## PtNb2S6 (C2/m), +2.4% biaxial strain in the (001) plane, other dimensions held
GFN1-xTB (tight binding) results
density of states within about 0.2 eV of the Fermi level: 0.237 states/eV per atom

## Ba-Pd-Zn compound BaPdZn3 (Pm-3m)
GGA-PBEsol results
density of states within about 0.2 eV of the Fermi level: 0.552 states/eV per atom

## ScPd6In2 (P-62m)
r2SCAN+rVV10 results
density of states within about 0.2 eV of the Fermi level: 0.383 states/eV per atom

## Pd-Zn compound PdZn4 (Immm)
r2SCAN+SOC results
density of states within about 0.2 eV of the Fermi level: 0.276 states/eV per atom

## CuZr (Pm-3m)
GGA-PBEsol results
density of states within about 0.2 eV of the Fermi level: 1.361 states/eV per atom
mean Fermi velocity: 2.986 10⁵ m/s
energy relative to the Cm structure: 31.59 meV/atom

## Zr2RuGe2 (P4/mbm)
vdW-DF2 results
density of states within about 0.2 eV of the Fermi level: 0.332 states/eV per atom

## InBPAs (R3m), on the lattice of GaBPAs
GGA-PBEsol results
density of states within about 0.2 eV of the Fermi level: 0.266 states/eV per atom
mean Fermi velocity: 4.414 10⁵ m/s

## orthorhombic PdSn, -1.6% uniaxial strain parallel to [010]
WC results
density of states within about 0.2 eV of the Fermi level: 0.246 states/eV per atom

## LaMnSiN (P4/nmm), -1.2% uniaxial strain parallel to [001]
r²SCAN results
density of states within about 0.2 eV of the Fermi level: 0.583 states/eV per atom
spin polarisation near the Fermi level: -36.79 %
largest spin moment on one atom: 2.460 μB

## ZrAu4 (I4/m)
MS1 results
density of states within about 0.2 eV of the Fermi level: 0.348 states/eV per atom

## Pd6Te (palladium telluride) (R-3m)
r²SCAN results
density of states within about 0.2 eV of the Fermi level: 0.643 states/eV per atom

## NpSbTe (P4/nmm)
PBEsol+SOC results
density of states within about 0.2 eV of the Fermi level: 2.081 states/eV per atom
largest spin moment on one atom: 3.362 μB
largest orbital moment on one atom, in size: 3.403 μB

## Sc2YS (scandium yttrium sulfide) (R-3m)
WC results
density of states within about 0.2 eV of the Fermi level: 1.357 states/eV per atom
mean Fermi velocity: 1.644 10⁵ m/s

## hcp elemental iron (P63/mmc), ε = +3% along [1-100], all other strain components zero
TM results
density of states within about 0.2 eV of the Fermi level: 1.253 states/eV per atom
mean Fermi velocity: 3.453 10⁵ m/s
energy relative to the unstrained cell: 15.77 meV/atom
uniaxial stress, positive in tension: 16.27 GPa

## Cr3In (Pm-3n)
AM05 results
density of states within about 0.2 eV of the Fermi level: 0.858 states/eV per atom

## ordered Hf0.5Zr0.5ZnGa2 (I4/mmm)
GGA-PBEsol results
density of states within about 0.2 eV of the Fermi level: 0.259 states/eV per atom